Simulation summary

Q: What does r²SCAN give for orthorhombic Sc<sub>2</sub>TiIn<sub>3</sub> (Cmmm)?
A: The elastic stiffness constant C<sub>44</sub> is 65.5 GPa, the elastic stiffness constant C<sub>55</sub> is 65.8 GPa and the elastic stiffness constant C<sub>66</sub> is 50.4 GPa.